Calculated properties

When GaCd₂CuTe₄ (I4̄, No. 82) (temperature: 300, grain: 20) is calculated with r2SCAN meta-GGA, the c-axis phonon thermal conductivity κph at T = 300 K (Boltzmann transport equation, r²SCAN meta-GGA) is 4.53 W/m·K.
When Zn₄TeSe₂S (R3m, No. 160) (temperature: 300) is calculated with r2SCAN meta-GGA, the c-axis phonon thermal conductivity κph at T = 300 K (Boltzmann transport equation, r²SCAN meta-GGA) is 8.72 W/m·K.